Simulation summary

Crystal & System & Functional & Remark & Ru 3d5/2 core-level binding energy (CLBE, Fermi-level reference, aligned to one measured peak) [eV] & ΔE$_{B}$(Ru 3d5/2) relative to the substrate line [eV] \\
\hline
bare Ru(0001) & surface Ru atom (bonded to 9 Ru, and to Cl of the adsorbate; level with the adsorbate-free surface's top heavy atom; one of 4 alike) beside intact adsorbed WCl5, coverage 0.99 per nm² & PBEsol ΔSCF on r2SCAN+rVV10 geometries & its lab check passed, but had no case like this; at best metastable, as a reacted form is lower & 279.68 & -0.31 \\